Within r²SCAN+rVV10 with HSE06 band edges, Fm-3m SnTe(110) on Fd-3m Si(110) is found to have a valence band lineup (SnTe measured from Si) of 0.626 eV and a conduction band lineup (SnTe measured from Si) of -0.235 eV. Experiment gives the interface of Si with SnTe a valence band offset of 0.1 eV (SnTe's edge is the higher, film, 80 to 180 K, p-Si substrate, thin Te layer at interface, I-V activation energy). the SnF3 (111)/rhombohedral MoS2 (0001) heterojunction was studied in r²SCAN+rVV10 with HSE06 band edges, where its valence band lineup (SnF3 measured from MoS2) equals -1.15 eV and its conduction band lineup (SnF3 measured from MoS2) equals 1.41 eV. P-4m2 InGaAs2(100) [zincblende (110)] on F-43m BN(110) was studied in r²SCAN+rVV10 with HSE06 band edges, where its valence band lineup (InGaAs2 measured from BN) equals 3.11 eV and its conduction band lineup (InGaAs2 measured from BN) equals -2.13 eV. the CsO (011)/AlInN2 (100) [wurtzite (11-20)] heterojunction was studied in r²SCAN+rVV10 with HSE06 band edges, where its valence band lineup (CsO measured from AlInN2) equals 1.13 eV and its conduction band lineup (CsO measured from AlInN2) equals 1.84 eV. the TiO2 (101) (P42/mnm)/MgV2O6 (001) heterojunction was studied in r²SCAN+rVV10 with HSE06 band edges, where its valence band lineup (TiO2 measured from MgV2O6) equals 1.69 eV and its conduction band lineup (TiO2 measured from MgV2O6) equals 1.09 eV. Within r²SCAN+rVV10 with HSE06 band edges, P4/nmm LiOH(001) on Pm-3m SrTiO3(100) is found to have a valence band lineup (LiOH measured from SrTiO3) of -1.88 eV and a conduction band lineup (LiOH measured from SrTiO3) of 0.968 eV. F-43m ZnSe(100) on Cmcm Sr3Sn2O7(100) was studied in r²SCAN+rVV10 with HSE06 band edges, where its valence band lineup (ZnSe measured from Sr3Sn2O7) equals 1.84 eV and its conduction band lineup (ZnSe measured from Sr3Sn2O7) equals 0.0516 eV. Within r²SCAN+rVV10 with HSE06 band edges, F-43m CdSe(110) on Fm-3m K2S(111), fit 4 is found to have a valence band lineup (CdSe measured from K2S) of -0.173 eV and a conduction band lineup (CdSe measured from K2S) of -2.14 eV. Within r²SCAN+rVV10 with HSE06 band edges, P63mc InN(0001)A on R-3m GaGeTe(0001) is found to have a valence band lineup (InN measured from GaGeTe) of -1.39 eV and a conduction band lineup (InN measured from GaGeTe) of -1.51 eV. Within r²SCAN+rVV10 with HSE06 band edges, the LaSeF (10-10)/LiRhO2 (10-14) heterojunction is found to have a valence band lineup (LaSeF measured from LiRhO2) of 0.0749 eV and a conduction band lineup (LaSeF measured from LiRhO2) of -0.860 eV. the HfO2 (011) (Pbca)/cubic ZrO2 (110) heterojunction was studied in r²SCAN+rVV10 with HSE06 band edges, where its valence band lineup (HfO2 measured from ZrO2) equals -0.390 eV and its conduction band lineup (HfO2 measured from ZrO2) equals 0.625 eV. Within r²SCAN+rVV10 with HSE06 band edges, P-3m1 MgI2(0001) on F-43m GaAs(110), fit 3 is found to have a valence band lineup (MgI2 measured from GaAs) of -1.60 eV and a conduction band lineup (MgI2 measured from GaAs) of 1.23 eV. the BeO (10-10)/ZnWO4 (010) heterojunction was studied in r²SCAN+rVV10 with HSE06 band edges, where its valence band lineup (BeO measured from ZnWO4) equals 0.381 eV and its conduction band lineup (BeO measured from ZnWO4) equals 5.63 eV. P42/mnm MgF2(110) on Pm-3m BaSnO3(110), fit 3 was studied in r²SCAN+rVV10 with HSE06 band edges, where its valence band lineup (MgF2 measured from BaSnO3) equals -2.19 eV and its conduction band lineup (MgF2 measured from BaSnO3) equals 4.86 eV. the Si (100)/InPO4 (011) heterojunction was studied in r²SCAN+rVV10 with HSE06 band edges, where its valence band lineup (Si measured from InPO4) equals 2.89 eV and its conduction band lineup (Si measured from InPO4) equals -0.520 eV. Within r²SCAN+rVV10 with HSE06 band edges, the ScAlN2 (110) [wurtzite (10-10)]/In4Se3 (010) heterojunction is found to have a valence band lineup (ScAlN2 measured from In4Se3) of -1.60 eV and a conduction band lineup (ScAlN2 measured from In4Se3) of 1.99 eV. Within r²SCAN+rVV10 with HSE06 band edges, the KPrO2 (0001)/SnO2 (100) heterojunction (remark: 4f levels left out) is found to have a valence band lineup (KPrO2 measured from SnO2) of 2.77 eV and a conduction band lineup (KPrO2 measured from SnO2) of 4.94 eV. Within r²SCAN+rVV10 with HSE06 band edges, the Ca2SiO4 (010)/RbTbSe2 (10-14) heterojunction, lattice match 2 (remark: 4f levels left out) is found to have a valence band lineup (Ca2SiO4 measured from RbTbSe2) of -2.25 eV and a conduction band lineup (Ca2SiO4 measured from RbTbSe2) of 1.14 eV. the ThSe2 (100)/InSb (110) heterojunction was studied in r²SCAN+rVV10 with HSE06 band edges, where its valence band lineup (ThSe2 measured from InSb) equals -0.387 eV and its conduction band lineup (ThSe2 measured from InSb) equals 0.575 eV. Within r²SCAN+rVV10 with HSE06 band edges, the Al5C3N (0001)/ZnTe (110) heterojunction is found to have a valence band lineup (Al5C3N measured from ZnTe) of -0.115 eV and a conduction band lineup (Al5C3N measured from ZnTe) of 0.152 eV. Within r²SCAN+rVV10 with HSE06 band edges, P42/nmc ZrO2(001) on R-3 MgPdF6(01-12) is found to have a valence band lineup (ZrO2 measured from MgPdF6) of 1.78 eV and a conduction band lineup (ZrO2 measured from MgPdF6) of 3.24 eV. the Cu2GeS3 (010)/cubic GeTe (110) heterojunction was studied in r²SCAN+rVV10 with HSE06 band edges, where its valence band lineup (Cu2GeS3 measured from GeTe) equals -0.995 eV and its conduction band lineup (Cu2GeS3 measured from GeTe) equals -0.0467 eV. the InAs (110)/BAs (110) heterojunction was studied in r²SCAN+rVV10 with HSE06 band edges, where its valence band lineup (InAs measured from BAs) equals -0.517 eV and its conduction band lineup (InAs measured from BAs) equals -1.98 eV. the OsSb2 (010)/SiO2 (100) (P43212) heterojunction was studied in r²SCAN+rVV10 with HSE06 band edges, where its valence band lineup (OsSb2 measured from SiO2) equals 3.08 eV and its conduction band lineup (OsSb2 measured from SiO2) equals -3.63 eV.